Crystal & Space group & System & Method & Remark & Electron effective mass [electron masses] \\
\hline
MnSe & R-3m & +2% biaxial strain in the (11-20) plane & GGA-PBEsol & doubtful: the gap is so narrow that the bands may be inverted & 1.25 \\
AgCuBr$_2$ & R3m & uniaxially strained by +2.25% along [0001], zero transverse strain & GGA-PBE & - & 0.14 \\